DFT results

| Compound | Symmetry | Theory | Result |
|---|---|---|---|
| Heusler ScCu2Ga | Fm-3m | r2SCAN meta-GGA | phonon-limited resistivity at 300 K along the most conductive direction (r2SCAN) 17.49 micro-ohm cm; density × phonon-limited electrical resistivity at 300 K 121.8 μΩ cm g/cm³ |
| orthorhombic HoNi2B | Pnma, No. 62 | r2SCAN meta-GGA | phonon-limited resistivity at 300 K along the most conductive direction (r2SCAN) 82.67 micro-ohm cm; resistivity anisotropy ρ_max/ρ_min (r2SCAN) 1.86; phonon contribution to the electrical resistivity at 77 K (Ziman formula) 16.63 micro-ohm cm; temperature coefficient of resistivity (TCR) due to electron-phonon scattering at 300 K, calculated with r2SCAN 0.374 % per K; Drude relaxation time at 300 K (r2SCAN) 5.0 fs; intraband plasma energy at the r2SCAN level 3.03 eV |
| cubic Ho4Sb3Te | Pm-3m, No. 221 | r2SCAN meta-GGA | phonon-limited resistivity at 300 K along the most conductive direction (r2SCAN) 21.70 micro-ohm cm; resistivity anisotropy ρ_max/ρ_min (r2SCAN) 1.00; electrical resistivity due to phonon scattering at 77 K, calculated with Ziman's formula and the r2SCAN functional 4.15 micro-ohm cm; temperature coefficient of resistivity (TCR) due to electron-phonon scattering at 300 K, calculated with r2SCAN 0.348 % per K; Drude relaxation time at 300 K (r2SCAN) 18.4 fs; intraband plasma energy at the r2SCAN level 3.50 eV |
| rhombohedral V2Ru2Ge | R-3m, No. 166 | r2SCAN meta-GGA | phonon-limited resistivity at 300 K along the most conductive direction (r2SCAN) 16.62 micro-ohm cm |